{"compound": "intermetallic Mn2CoAl", "space_group": "F-43m", "system": "neutral Al-on-Co antisite, 32-atom cell, from the pure elements", "method": "MACE-MPA-0+D3(BJ) (machine-learned potential)", "formation energy [eV]": 0.50}
{"compound": "B-type scandium oxide", "system": "neutral O self-interstitial, 30-atom cell, O-rich", "method": "DFT (PBE)", "formation energy [eV]": 1.49}
{"compound": "Heusler MnAu2Al", "system": "neutral Mn vacancy, 32-atom cell, from the pure elements", "method": "PET-OMat-S (machine-learned potential)", "formation energy [eV]": 0.15}
{"compound": "NaNCO", "space_group": "R3m", "system": "neutral Na vacancy, 52-atom cell, from the pure elements", "method": "r2SCAN+D4", "remark": "doubtful: it includes the strain energy of another functional's geometry", "formation energy [eV]": 5.20}